Simulation summary

K₂GeTeS₂ (C2/m, monoclinic) by r2SCAN+rVV10 → magnetic moment 0.00 μB/atom